DFT results

## In2Ga4Se3S3, 2D form
HSE06 results
remark: doubtful: it includes the strain energy of another functional's geometry
enthalpy of mixing from the two-dimensional end members In2SeS and Ga2SeS of the same structure type: 13.40 meV per atom

## In4Ga2Se3S3, 2D form
MACE-MPA-0 (machine-learned potential) results
enthalpy of mixing from the two-dimensional end members In2SeS and Ga2SeS of the same structure type: 9.063 meV per atom